* La/Cl co-doped o-Hf0.5Zr0.5O2 (nonpolar Pbcn, La on 6.25% of cation sites, Cl on 3.12% of anion sites), no applied stress, one SQS realization with cell contents Hf15Zr15La2O62Cl2: r²SCAN (remark: not checked against measurements) total energy relative to the ferroelectric orthorhombic phase (Pca21) 7.7 meV per formula unit
* HfO2 in the tetragonal P42/nmc phase with 6.25% aluminum and 6.25% vanadium substitution on the cation sublattice, no applied stress, one SQS realization with cell contents Hf28Al2V2O64: r²SCAN (remark: the same calculation in r2SCAN+rVV10 missed its lab check; the tetragonal cell is distorted, and is tetragonal only on average) total energy relative to the ferroelectric orthorhombic phase (Pca21) -13.5 meV per formula unit
* antipolar orthorhombic (Pbca) Hf0.5Zr0.5O2 co-doped with 6.25 cat.% Mg and 12.5 cat.% Ta, no applied stress, one SQS realization with cell contents Hf13Zr13Ta4Mg2O64: PBEsol (remark: not checked against measurements) total energy relative to the ferroelectric orthorhombic phase (Pca21) -9.4 meV per formula unit
* yttrium and phosphorus co-doped Hf0.5Zr0.5O2, monoclinic P21/c polymorph, 6.25% and 6.25% of cation sites respectively, no applied stress, one SQS realization with cell contents Hf14Zr14Y2P2O64: PBEsol (remark: not checked against measurements) total energy relative to the ferroelectric orthorhombic phase (Pca21) -52.7 meV per formula unit
* antipolar orthorhombic (Pbca) ZrO2 co-doped with 3.12 cat.% Si and 3.12 cat.% Sn, no applied stress, one SQS realization with cell contents Zr30SiSnO64: r²SCAN+rVV10 (remark: not checked against measurements) total energy relative to the ferroelectric orthorhombic phase (Pca21) 2.0 meV per formula unit
* P21/c Hf0.5Zr0.5O2 with C substituting on 3.12% of anion sites, charge-balanced by O vacancies at 3.12% site concentration, no applied stress, one SQS realization with cell contents Hf16Zr16C2O60: r²SCAN (remark: not checked against measurements) total energy relative to the ferroelectric orthorhombic phase (Pca21) -50.0 meV per formula unit
* monoclinic (P21/c) ZrO2 with La on 6.25% of cation sites and F on 3.12% of anion sites, no applied stress, one SQS realization with cell contents Zr30La2O62F2: r²SCAN (remark: not checked against measurements) total energy relative to the ferroelectric orthorhombic phase (Pca21) -30.3 meV per formula unit
* La-substituted Pbca Hf0.25Zr0.75O2 (antipolar orthorhombic), La/(all cations) = 12.5%, compensating O vacancy site fraction = 3.12%, no applied stress, one SQS realization with cell contents Zr21Hf7La4O62: r²SCAN (remark: not checked against measurements; the polar phase is strongly distorted) total energy relative to the ferroelectric orthorhombic phase (Pca21) 3.7 meV per formula unit
* Eu-substituted Pbca ZrO2 (antipolar orthorhombic), Eu/(all cations) = 12.5%, compensating O vacancy site fraction = 3.12%, no applied stress, one SQS realization with cell contents Zr28Eu4O62: HSE06 on r²SCAN+rVV10 geometries (remark: not checked against measurements; a more distorted form of the stress-free polar phase is lower) total energy relative to the ferroelectric orthorhombic phase (Pca21) -8.2 meV per formula unit
* antipolar orthorhombic (Pbca) ZrO2 co-doped with 3.12 cat.% Sc and 3.12 cat.% V, no applied stress, one SQS realization with cell contents Zr30ScVO64: PBEsol (remark: not checked against measurements) total energy relative to the ferroelectric orthorhombic phase (Pca21) -4.1 meV per formula unit
* tetragonal (P42/nmc) Hf0.5Zr0.5O2 with Ba on 6.25% of the cation sites and Nb on 12.5% of the cation sites, stress-free, one quasi-random Hf13Zr13Nb4Ba2O64 cell: LDA (remark: the same calculation in r2SCAN+rVV10 missed its lab check; the tetragonal cell is distorted, and is tetragonal only on average) total energy relative to the ferroelectric orthorhombic phase (Pca21) 10.2 meV per formula unit
* Ti-substituted Pbca Hf0.25Zr0.75O2 (antipolar orthorhombic), Ti/(all cations) = 3.12%, no applied stress, one SQS realization with cell contents Zr24Hf7TiO64: PBEsol (remark: not checked against measurements) total energy relative to the ferroelectric orthorhombic phase (Pca21) -11.3 meV per formula unit
* ZrO2 in the tetragonal P42/nmc phase with 3.12% yttrium and 3.12% vanadium substitution on the cation sublattice, no applied stress, one SQS realization with cell contents Zr30YVO64: LDA (remark: the same calculation in r2SCAN+rVV10 missed its lab check) total energy relative to the ferroelectric orthorhombic phase (Pca21) -22.1 meV per formula unit
* antipolar Pbca HfO2 co-doped with 12.5% Al and 6.25% Si on the cation sublattice and charge-compensated by 3.12% vacancies on the O sublattice, no applied stress, one SQS realization with cell contents Hf26Al4Si2O62: r²SCAN+rVV10 (remark: not checked against measurements) total energy relative to the ferroelectric orthorhombic phase (Pca21) -21.7 meV per formula unit
* lanthanum and vanadium co-doped HfO2, monoclinic P21/c polymorph, 3.12% and 3.12% of cation sites respectively, no applied stress, one SQS realization with cell contents Hf30LaVO64: LDA (remark: not checked against measurements) total energy relative to the ferroelectric orthorhombic phase (Pca21) -39.1 meV per formula unit
* La,Gd-codoped m-Hf0.5Zr0.5O2 (P21/c), 6.25% La and 6.25% Gd per cation site, compensating V_O on 3.12% of O sites, no applied stress, one SQS realization with cell contents Hf14Zr14La2Gd2O62: PBEsol (remark: not checked against measurements) total energy relative to the ferroelectric orthorhombic phase (Pca21) -16.5 meV per formula unit
* non-polar orthorhombic (Pbcn) Hf0.5Zr0.5O2 with Mg on 3.12% of the cation sites and Ta on 6.25% of the cation sites, stress-free, one quasi-random Zr15Hf14Ta2MgO64 cell: r²SCAN+rVV10 (remark: not checked against measurements) total energy relative to the ferroelectric orthorhombic phase (Pca21) 70.4 meV per formula unit
* strontium and niobium co-doped HfO2, monoclinic P21/c polymorph, 3.12% and 6.25% of cation sites respectively, no applied stress, one SQS realization with cell contents Hf29Nb2SrO64: HSE06 on r²SCAN+rVV10 geometries (remark: not checked against measurements) total energy relative to the ferroelectric orthorhombic phase (Pca21) -61.8 meV per formula unit
* vacancy-compensated Eu-doped Hf0.5Zr0.5O2 (monoclinic, P21/c) with 6.25% Eu on cation sites and 1.56% vacancies on O sites, no applied stress, one SQS realization with cell contents Hf15Zr15Eu2O63: r²SCAN+rVV10 (remark: not checked against measurements) total energy relative to the ferroelectric orthorhombic phase (Pca21) -22.9 meV per formula unit
* antipolar orthorhombic (Pbca) Hf0.5Zr0.5O2 with Ca on 6.25% of the cation sites and Ta on 12.5% of the cation sites, stress-free, one quasi-random Hf13Zr13Ta4Ca2O64 cell: LDA (remark: not checked against measurements) total energy relative to the ferroelectric orthorhombic phase (Pca21) -14.6 meV per formula unit
* Y,Gd-codoped t-ZrO2 (P42/nmc) with 3.12% Y and 3.12% Gd on the cation sublattice and 1.56% of O sites vacant for charge compensation, no applied stress, one SQS realization with cell contents Zr30YGdO63: LDA (remark: the same calculation in r2SCAN+rVV10 missed its lab check) total energy relative to the ferroelectric orthorhombic phase (Pca21) -22.2 meV per formula unit
* monoclinic (P21/c) Hf0.25Zr0.75O2 with Gd on 6.25% of the cation sites and compensating vacancies on 1.56% of the O sites, stress-free, one quasi-random Zr23Hf7Gd2O63 cell: r²SCAN (remark: not checked against measurements) total energy relative to the ferroelectric orthorhombic phase (Pca21) -42.3 meV per formula unit
* Ge-substituted Pbca Hf0.75Zr0.25O2 (antipolar orthorhombic), Ge/(all cations) = 3.12%, no applied stress, one SQS realization with cell contents Hf23Zr8GeO64: r²SCAN+rVV10 (remark: not checked against measurements) total energy relative to the ferroelectric orthorhombic phase (Pca21) -6.3 meV per formula unit
* monoclinic (P21/c) Hf0.5Zr0.5O2 with Gd on 12.5% of cation sites and F on 6.25% of anion sites, no applied stress, one SQS realization with cell contents Hf14Zr14Gd4O60F4: r²SCAN (remark: not checked against measurements) total energy relative to the ferroelectric orthorhombic phase (Pca21) -43.5 meV per formula unit